Simulation summary

1. Sc2Y2Si3 (11-20) [P-6m2], 7.1-Å-thick slab: GGA-PBEsol density of states within about 0.2 eV of the Fermi energy 0.886 states/eV per atom
2. AgAl6 [R-3], (11-20) surface, 11.3 Å film: revPBE density of states within about 0.2 eV of the Fermi energy 0.400 states/eV per atom
3. VSi (010) [Amm2], 10.5-Å-thick slab: revPBE density of states within about 0.2 eV of the Fermi energy 0.690 states/eV per atom
4. ZrHfC2 (11-20) [R-3m], 6.6-Å-thick slab: GGA-PBE (remark: doubtful) density of states within about 0.2 eV of the Fermi energy 0.240 states/eV per atom
5. hexagonal gallium telluride: PBEsol+D3 density of states within about 0.2 eV of the Fermi energy 0.027 states/eV per atom
6. FeMnV2 [P4/mmm]: GGA-PBE density of states within about 0.2 eV of the Fermi energy 0.896 states/eV per atom, average Fermi velocity 2.610 10⁵ m/s, electron spin polarization in an energy window around E_F 47.54 %, largest atomic spin magnetic moment 0.753 Bohr magnetons
7. CsCl-type iron monoaluminide (110), 8.1-Å-thick slab: GGA-PBE density of states within about 0.2 eV of the Fermi energy 0.941 states/eV per atom, electron spin polarization in an energy window around E_F -57.37 %, largest atomic spin magnetic moment 2.101 Bohr magnetons
8. alpha-tantalum hemicarbide (11-20), 6.2-Å-thick slab: GGA-PBEsol density of states within about 0.2 eV of the Fermi energy 0.960 states/eV per atom
9. NiPtSi2 (110) [P4mm], 4.6-Å-thick slab: r²SCAN (remark: doubtful: the cells may differ in a second way, such as a distortion that only some of them made, so their differences needn't come from the stated change) density of states within about 0.2 eV of the Fermi energy 0.214 states/eV per atom
10. β-nickel(II) sulfide (11-20), 9.4-Å-thick slab: r²SCAN (remark: doubtful) density of states within about 0.2 eV of the Fermi energy 0.364 states/eV per atom
11. CoNiSi2 [Pmc21], (010) surface, 5.8 Å film: GGA-PBEsol density of states within about 0.2 eV of the Fermi energy 0.756 states/eV per atom
12. tetrataenite (FeNi), (110) surface plane, 3.5-Å-thick slab: GGA-PBEsol density of states within about 0.2 eV of the Fermi energy 0.987 states/eV per atom, electron spin polarization in an energy window around E_F -65.17 %, largest atomic spin magnetic moment 2.835 Bohr magnetons
13. L12 Al3Li (111), 11.6-Å-thick slab: r²SCAN density of states within about 0.2 eV of the Fermi energy 0.387 states/eV per atom
14. Zr2Cu, thin (001)-oriented layer, thickness ~11 Å, Al replacing the outermost Zr atoms: GGA-PBEsol density of states within about 0.2 eV of the Fermi energy 0.499 states/eV per atom
15. Al2NbTi3C2 (11-20) [P3m1], 4.6-Å-thick slab: GGA-PBE density of states within about 0.2 eV of the Fermi energy 0.753 states/eV per atom
16. Hf2TaS5Se [Cm], sheet, 2 layers: GGA-PBE density of states within about 0.2 eV of the Fermi energy 0.297 states/eV per atom